When MgCr$_3$S$_3$O$_{24}$Se$_3$ (space group P1, No. 1) is calculated with DFT-HSE06, the theoretical E$_g$ is 1.46 eV.
We ran DFT-HSE06 on CaTiVO5 (space group C2/c) and found that its theoretical E$_g$ is 1.76 eV.
We ran DFT-r2SCAN on La2ScAl3 (space group R-3m) and found that its theoretical E$_g$ is 0.00 eV.
We ran DFT-HSE06 on C$_{12}$H$_4$Br$_4$O$_2$ (space group P2$_1$/c, No. 14) and found that its theoretical E$_g$ is 1.51 eV.
When GeN$_2$Br$_2$ (space group C2/m, No. 12) is calculated with DFT-HSE06, the theoretical E$_g$ is 3.16 eV.
When W$_4$Sr$_7$O$_{19}$ (space group C2/m, No. 12) is calculated with DFT-HSE06, the theoretical E$_g$ is 4.22 eV.
When Ac(NO3)2Br (space group C2/c) is calculated with DFT-HSE06, the theoretical E$_g$ is 4.36 eV.
When PuNpY$_2$O$_8$ (space group Pmmm, No. 47) is calculated with DFT-HSE06, the theoretical E$_g$ is 1.63 eV.
We ran GW (G0W0@r2SCAN) on V$_4$Bi$_6$CaO$_{20}$ (space group P$\bar{1}$, No. 2) and found that its theoretical E$_g$ is 4.48 eV.
When SrCdMn2Cl8 (space group P2/m) is calculated with DFT-HSE06, the theoretical E$_g$ is 4.45 eV.
When C$_8$H$_{16}$O$_5$Sn (space group C2/c, No. 15) is calculated with DFT-HSE06, the theoretical E$_g$ is 4.76 eV.
When In$_5$NbZr$_6$ (space group Cmmm, No. 65) is calculated with DFT-r2SCAN, the theoretical E$_g$ is 0.00 eV.
When ScTlCs$_2$F$_6$ (space group Fm$\bar{3}$m, No. 225) is calculated with DFT-HSE06, the theoretical E$_g$ is 6.29 eV.
When Sc$_6$SbSe$_5$ (space group C2/m, No. 12) is calculated with DFT-r2SCAN, the theoretical E$_g$ is 0.00 eV.
We ran DFT-HSE06 on C$_3$H$_5$N$_{13}$O$_2$ (space group C2/c, No. 15) and found that its theoretical E$_g$ is 4.58 eV.
When FeCaP$_2$O$_7$ (space group P2$_1$/c, No. 14) is calculated with DFT-HSE06, the theoretical E$_g$ is 4.11 eV.